Formula; Symmetry; System; lab value; Theory; Result
LiCo5; C2/m; transition: Curie; -; PBE force theorem; "Weiss constant θ from force-theorem Jij 1715 K; force-theorem magnon bandwidth 916 meV; coefficient D of the long-wavelength magnon dispersion ħω ≈ Dq² from the force theorem 721 meV Å²"
Rb2MnPdF6; P4/mmm; transition: Néel; -; PBE force theorem; "Weiss constant θ from force-theorem Jij -297 K; force-theorem magnon bandwidth 452 meV; spin-wave velocity (magnetic force theorem) 34.2 km/s"
BaMn2O3; Immm; transition: Néel; -; PBE force theorem; "Weiss constant θ from force-theorem Jij -1017 K; force-theorem magnon bandwidth 104 meV; spin-wave velocity (magnetic force theorem) 38.0 km/s"
Fe3Co4Ge; Im-3m; transition: Curie; -; PBE force theorem; "Weiss constant θ from force-theorem Jij 1398 K; force-theorem magnon bandwidth 875 meV; coefficient D of the long-wavelength magnon dispersion ħω ≈ Dq² from the force theorem 457 meV Å²"
CsVBr3; P6_3/mmc; transition: Néel; -; PBE force theorem; Weiss constant θ from force-theorem Jij -363 K
HfMnCo2H; Immm; transition: Curie; -; PBE force theorem; Weiss constant θ from force-theorem Jij 686 K
LuFeCo; Imma; transition: Curie; -; PBE force theorem; "Weiss constant θ from force-theorem Jij 1095 K; force-theorem magnon bandwidth 589 meV; coefficient D of the long-wavelength magnon dispersion ħω ≈ Dq² from the force theorem 620 meV Å²"
Ca2Ni17; R-3m; transition: Curie; -; PBE force theorem; "Weiss constant θ from force-theorem Jij 308 K; force-theorem magnon bandwidth 400 meV; coefficient D of the long-wavelength magnon dispersion ħω ≈ Dq² from the force theorem 582 meV Å²"
MnS; P63/mmc; transition: Néel; MnS (Fm-3m): Curie-Weiss temperature = -528 K (fcc magnetic ion lattice); PBE force theorem; "Weiss constant θ from force-theorem Jij -1630 K; force-theorem magnon bandwidth 155 meV; spin-wave velocity (magnetic force theorem) 71.9 km/s"
CrTiO3; R3c; transition: Curie; -; PBE force theorem; "Weiss constant θ from force-theorem Jij 560 K; force-theorem magnon bandwidth 212 meV; coefficient D of the long-wavelength magnon dispersion ħω ≈ Dq² from the force theorem 492 meV Å²"
FeWN2; P6_3/mmc; transition: Néel; -; PBE force theorem; Weiss constant θ from force-theorem Jij -97 K
CsFeO2; I-42d; transition: Néel; -; PBE force theorem; "Weiss constant θ from force-theorem Jij -2095 K; force-theorem magnon bandwidth 366 meV; spin-wave velocity (magnetic force theorem) 117.1 km/s"